| Formula | Symmetry | Method | Lowest Γ-point phonon frequency excluding acoustic modes (imaginary reported as negative) [1/cm] |
|---|---|---|---|
| Nb4CAs3 | Pmmm | SevenNet-0 (machine-learned potential) | -261.6 |
| WN | P6_3mc | GGA-PBE | 86.95 |